DFT results

Formula; Space group; Case; Method; Remark; Surface energy [J/m2]
SrMg4Ag2 (001) surface; #136; 6.8 Å film; HSE12s; doubtful: it includes the strain energy of another functional's geometry; 0.76
Hf2Au8Zn; Immm; (001) surface, 19.0 Å film; DFT-HSE06; doubtful: it includes the strain energy of another functional's geometry; 1.47